crystal  system  theory  remark  result
wurtzite-type Al0.75Y0.25N(0001) capacitor with N-terminated HfN(111) electrodes at zero bias  8 cation layers thick, ordered alloy with minority cations in zigzag chains, rock-salt HfN strained to match the film, abrupt interfaces, single domain  LDA on r2SCAN+rVV10 geometries  not checked against measurements; an electrode reconstructed  out-of-plane electric field E_z inside the film (negative if antiparallel to P) -4.0 MV/cm
SiO2 (amorphous, 4.1 surface OH per nm²)  C atom (in a molecule with no bond to the surface; bonded to 3 H and C; one of 4 alike) of intact adsorbed SiH3(NiPr2), θ = 0.69 nm⁻²  PBEsol ΔSCF on r2SCAN+rVV10 geometries  not checked against measurements; one small patch, and a learned potential made the glass; the surface is metastable, as it has a lower form; at best metastable, as a reacted form is lower  BE(C 1s) − BE(C 1s, C bonded to 3 H and C in SiH3(NiPr2) gas) 0.05 eV